Simulation summary

r2SCAN shifted to the HSE06 gap run on YTiO3F (space group C2/m, no. 12) finished: refractive index at 589 nm at 44° to the c axis = 1.91, nb(589 nm) = 1.96, refractive index for 589 nm light polarised at an angle of 28° to the a-axis = 1.96
r²SCAN run on Ti3Rh2 (space group P4/mmm) finished: ρλ figure of merit along the worst transport axis = 25.0 ×10⁻¹⁶ Ω m²
HSE run on C4H6CaN6O8P2 (space group P2_1/c, no. 14) finished: calculated smallest direct band-gap energy Eg,dir = 6.62 eV, calculated SOC-corrected band gap = 6.58 eV
r²SCAN run on BaPdPtGa5 (space group Imm2, no. 44) finished: theoretical density = 8.25 g/cm3
r2SCAN+rVV10 run on Rb2ThCl4F2 (space group C2/m, no. 12) finished: occupation n_3p per Cl atom = 5.5, occupied Cl 3p band centre relative to the VBM = -0.91 eV, occupation n_2p per F atom = 5.4, occupied F 2p band centre relative to the VBM = -2.79 eV
r²SCAN run on Ti3GaH (space group Pm-3m, no. 221) finished: reflectance (λ = 450 nm) = 47 %, reflectance (λ = 550 nm) = 52 %, reflectance (λ = 633 nm) = 55 %, reflectance (λ = 650 nm) = 56 %
r²SCAN run on Ca5MnP4 (space group Cm, no. 8) finished: cell volume per atom = 24.2 Å^3/atom
r²SCAN run on SrIn2Sn (space group P2_1/m, no. 11) finished: average QTAIM charge of Sr = 1.40 e, average QTAIM charge of In = -0.35 e, average QTAIM charge of Sn = -0.69 e